Calculated properties

Formula	Symmetry	System	Theory	Remark	Generalized coordinate change ΔQ, charge states 0/-1 [amu^½ Å]	Largest atom displacement on changing charge state, 0/-1 [Å]
wurtzite aluminum nitride	P6_3mc, No. 186	Sc-H pair (Sc_Al–H_i), net spin 1 μB at charge 0 and 0 μB at charge -1	DD-r2SCAN	one charge is never the lowest (negative U)	1.47	0.27